DFT results

Formula, Symmetry, Functional, net magnetization [μB/atom]
Zn2TeS, Pna21, r2SCAN+rVV10, 0.00